{"compound": "low-density a-InGaZnO4 (ρ = 5.53 g/cm³)", "system": "O atom (bonded to 2 In and 1 Ga; 2.95 Å from the defect) at an O vacancy (charge +2; the missing O was bonded to 1 In, 1 Ga and 2 Zn; nearest metals Ga at 2.4 Å, In at 2.5 Å, Zn at 2.5 Å, Zn at 2.8 Å and Ga at 3.2 Å)", "method": "LAK on r2SCAN geometries", "remark": "such values missed their lab check; a learned potential made the glass", "¹⁷O quadrupolar coupling constant C_Q [MHz]": 5.60}